Computed values

At the DFT-PBEsol level, the (10-10) face of GaY6Sb2 (space group P-62m, no. 189) (d_slab = 7.1 Å) shows a vacuum work function of 3.19 eV.